Calculated properties

r²SCAN predicts that cubic Gd₃ScO (space group Pm3̄m) has an energy of formation of -1.17 eV per atom. r2SCANh gives monoclinic Mg₁₆TiGe₇Si₈N₃₂ (space group Cm) an energy of formation of -1.06 eV per atom. r²SCAN predicts that orthorhombic Y₃CdN (space group Imma) has an energy of formation of -1.01 eV per atom. r2SCAN+rVV10 predicts that tetragonal Cu₂MgSiSe₄ (space group I4̄) has an energy of formation of -0.62 eV per atom. r²SCAN gives rhombohedral AgTaO₃ (silver tantalate) (space group R3̄c) an energy of formation of -2.24 eV per atom. r²SCAN gives trigonal LiScTe₂ (space group P3̄m1) an energy of formation of -1.40 eV per atom. r2SCAN+rVV10 gives orthorhombic CuRhSnS₄ (space group Imma) an energy of formation of -0.60 eV per atom. r2SCAN+rVV10 gives rhombohedral KYTe₂ (space group R3̄m) an energy of formation of -1.67 eV per atom. r2SCAN+U gives orthorhombic V₂O₃ (vanadium trioxide) (space group Ibca) an energy of formation of -2.52 eV per atom. Measurements on V2O3 (hexagonal, R-3c) find a formation enthalpy of -1218.8 kJ/mol (298 K). r²SCAN predicts that monoclinic La₂(CN₂)₃ (space group C2/m) has an energy of formation of -0.92 eV per atom. Experimentally, La2(CN2)3 (phase not stated) has a formation enthalpy of -229 kcal/mol (298 K). r²SCAN gives orthorhombic YSc₄Zr (space group Amm2) an energy of formation of 0.04 eV per atom. r²SCAN predicts that half-Heusler MgAuSn has an energy of formation of -0.47 eV per atom. r²SCAN gives monoclinic Ca₄AsCl₅ (space group C2/m) an energy of formation of -2.43 eV per atom. LDA predicts that AlSbO3 (space group R3m) has an energy of formation of -2.41 eV per atom. r²SCAN predicts that rhombohedral CeThN₂ (space group R3̄m) has an energy of formation of -1.73 eV per atom. r²SCAN gives Nb2Co21B6 (space group Fm-3m) an energy of formation of -0.19 eV per atom.